decomposition of SiI₃CH₂CHCH₂* into SiI₂CH₂CHCH₂* and I* over Ni/Si-terminated NiSi(010) (lattice constants ordered b < a < c); rev-vdW-DF2 (remark: this method missed its lab check); energy barrier for the surface reaction from the adsorbed initial state 0.19 eV; ETS relative to the gas-phase reactant -2.16 eV
V_O near the SiO₂/GaN interface on the polar faces of GaN, 3.0 Å into the amorphous SiO2 from interface 1, the Ga face, (0001), of GaN against SiO2, total charge 0, reaction: among the atoms of Si-Si + a free H atom, a step that breaks Ga-O and forms Si-H; RPBE (remark: one path at one site in one model; a more direct path may be much lower; a doubtful saddle; no saddle lies above both ends; not checked against measurements); Ea,rev 0.57 eV